Calculated properties

MnP-type WP (Pnma), (101) surface | r²SCAN | work function 4.72 eV
(10-17)-oriented Ca2Pd6Si surface (R-3m, #166) | r²SCAN | work function 4.24 eV
Tm2Rh3Ge5 (C2/c), (20-1) surface | r²SCAN | work function 4.32 eV
(151)-oriented ScGaGe surface (Cmcm, #63) | r²SCAN | work function 4.05 eV
(131)-oriented Ta2VC3 surface (C2/m, #12) | r²SCAN | work function 3.78 eV
(112)-oriented Pd2Pt3Al2 surface (Ibam, #72) | r²SCAN | work function 5.00 eV
(101)-oriented rhodium germanide surface (Pnma, #62) | r²SCAN | work function 4.86 eV
(110)-oriented full-Heusler Co2MnSi surface | r²SCAN | work function 4.71 eV
(001)-oriented Lu2Co2Ga surface (Immm, #71), without spin polarization | GGA-PBEsol | work function 2.75 eV
(10-10)-oriented Ni3In surface (P63/mmc, #194), without spin polarization | r2SCAN+rVV10 | work function 4.56 eV
NaZr6Ni3As7 (P-6m2), (0001) surface, no spin | r²SCAN | work function 1.85 eV
(111)-oriented Rh4Zn2SnGe surface (P4/mmm, #123) | r2SCAN+rVV10 | work function 4.61 eV